Simulation summary

Calculations on Cs4Zn3F10 (space group Cmce) with r2SCAN yield a m*_DOS (electrons) of 0.48 m_0, a Nc at 300 K of 8.3e+18 cm^-3, a CB1–CB2 separation of 0.75 eV, a hole effective mass mp* of 38 m_0, a density-of-states mass md* for holes of 21 m_0 and an effective valence band density of states (300 K) of 2.5e+21 cm^-3. With r2SCAN+rVV10, we obtain for Rb2SBr6 (space group Fm-3m) a m*_DOS (electrons) of 0.87 m_0, a Nc at 300 K of 2e+19 cm^-3, a CB1–CB2 separation of 1.28 eV, a hole effective mass mp* of 1.4 m_0, a density-of-states mass md* for holes of 5.6 m_0 and an effective valence band density of states (300 K) of 3.3e+20 cm^-3. With r2SCAN+rVV10, we obtain for rhombohedral KScTeSe (space group R3m, no. 160) a m*_DOS (electrons) of 2.0 m_0, a Nc at 300 K of 7.3e+19 cm^-3, a CB1–CB2 separation of 1.18 eV, a hole effective mass mp* of 0.50 m_0, a density-of-states mass md* for holes of 1.1 m_0 and an effective valence band density of states (300 K) of 2.9e+19 cm^-3. With r2SCAN+rVV10, we obtain for triclinic C26H24Cl6N2O2Pt (space group P-1, no. 2) a m*_DOS (electrons) of 6.0 m_0, a Nc at 300 K of 3.7e+20 cm^-3, a CB1–CB2 separation of 0.07 eV, a hole effective mass mp* of 9.4 m_0, a density-of-states mass md* for holes of 9.7 m_0 and an effective valence band density of states (300 K) of 7.6e+20 cm^-3.